DFT results

formula, symmetry, system, experiment, method, remark, result
Fe, -, "(001)-oriented film, t ≈ 7 Å, outermost Fe atoms replaced with Co", -, DFT (PBE), -, density of states within about 0.2 eV of the Fermi level 0.999 states/eV per atom; spin polarisation near the Fermi level -59.33 %; largest spin moment on one atom 2.536 μB
Hf2Zr2Se5S3, -, sheet, -, PET-OMAD-S (machine-learned potential), -, energy of mixing from HfZrSe4 and HfZrS4 as such sheets -0.057 meV/atom
BaSrTi₂O₆, "Imm2, No. 44", -, "Ba0.5Sr0.5TiO3 (alloy, Pm-3m): optical gap = 3.05 eV (film, spin-coated at 5500 rpm on Si, annealed at 850 C, Tauc plot from reflectance)", SCAN, -, calculated band gap 2.39 eV
InGa₄Al₃Sb₆As₂, "Pm, No. 6", -, -, DFT (PBEsol), -, volume 27.9 Å³ per atom
GaP (110), -, 9.6 Å thin film, "electron affinity = 3.45 eV (single crystal, (110) face, cleaved surface, approximate preliminary value, photoemission)", DFT (PBEsol), -, electron affinity 4.46 eV
akimotoite (MgSiO₃), -, "(0001) surface, 18.3 Å thin film", -, HSE06@PBE, -, electron affinity 0.89 eV
ordered Si₀.₂₅Ge₀.₇₅, "Cm, No. 8", -, -, r2SCAN meta-GGA, -, energy of mixing from Si and Ge in the C2/m structure 1.515 meV/atom
PbMgSe₂ (112̄0), "R3̄m, No. 166", 8.1 Å thin film, -, r2SCAN meta-GGA, -, mean distance to the nearest neighbour 2.637 Å; distance between the film's outermost nuclei 6.838 Å; shortest distance between two atoms 2.551 Å
KF (001), "Fm3̄m, No. 225", 5.4 Å thin film, -, PBE+D3, -, surface energy 0.32 J/m²
MnNbSi₂ (001), "P2₁, No. 4", 14.3 Å thin film, -, r2SCAN meta-GGA, doubtful, work function 3.42 eV
PbSi2GeSn2, P3m1, -, -, PET-OMat-S (machine-learned potential), -, energy of formation 0.21 eV per atom
MgGaAlO₄, "Imma, No. 74", "neutral Al_Mg defect, relative to the pure elements, supercell of 28 atoms", -, DFT (PBEsol), -, defect formation energy 1.89 eV